Mn₂WSi [Ama2, #40] | PBEsol | average distance d_avg from W to the 14 nearest atoms 2.669 Å